Calculated properties

At the DD-r2SCAN level, the F<sub>O</sub>-La<sub>Zr</sub> associate in zircon-type ZrSiO<sub>4</sub> (in its lowest form at each charge) (remark: not checked against measurements) shows a minimum principal component of the elastic dipole tensor for q = 0 (positive = expansive) of 23.2 eV, a middle principal value of the elastic dipole tensor P<sub>ij</sub> at q = 0 (positive = expands the crystal) of 25.1 eV and a largest eigenvalue of the defect force-dipole tensor at charge 0 (positive when the defect expands the lattice) of 28.4 eV.
At the DD-r2SCAN level, a Mn<sub>B</sub> center in c-BAs (net spin 4 μB at charge 0 and 5 μB at charge -1) shows a configuration coordinate displacement ΔQ for the 0/-1 transition of 1.29 amu^½ Å and a maximum ionic displacement between the 0 and -1 charge states of 0.06 angstrom.
According to r2SCAN on HSE06 geometries, the F<sub>O</sub>-La<sub>Hf</sub> associate in o-HfO<sub>2</sub> [Pca2<sub>1</sub>] (charge -1, spin 1/2, on the O site with 3 Hf at a mean 2.10 Å, about C1 symmetry, nucleus: Hf with 7 O at 2.03 to 2.26 Å, 5.74 Å from the atom with the most spin) (remark: this charge is never the stable one; the electron may be partly the host's own) has a net unpaired spin inside the atomic Voronoi polyhedron of 0.004 electrons.
According to HISS + transition-state theory with r2SCAN prefactors, Cl interstitial in 2:3:1 (In:Ga:Zn) amorphous In-Ga-Zn oxide (mean over sites) (remark: a learned potential made the glass; not checked against measurements; a lower hop is often missed; one hop doesn't show how mobile it is) has a log10 of the Cl hopping rate in s⁻¹ over the lowest barrier, charge state -1, at 100 °C of -2.5, a log10 of the Cl hopping rate in s⁻¹ over the lowest barrier, charge state -1, at 250 °C of 1.9 and a log10 of the Cl hopping rate in s⁻¹ over the lowest barrier, charge state -1, at 400 °C of 4.3.